DFT results

Cs3In2I5 [C2/m] by r²SCAN -> electron band mass 0.81 m0
monoclinic InCd2LiTeSe3 [Cm, No. 8] by r²SCAN -> electron band mass 0.16 m0
cubic VGaO4 [F-43m, No. 216] by PBEsol+U (remark: doubtful) -> electron band mass 6.22 m0
rhombohedral ZnPb2Cd2Se5 [R3m, No. 160] by r²SCAN -> electron band mass 0.61 m0